ZrTiNbSb [I4/mmm]
functional: PET-OMat-S (machine-learned potential)
average volume per atom: 20 Å^3/atom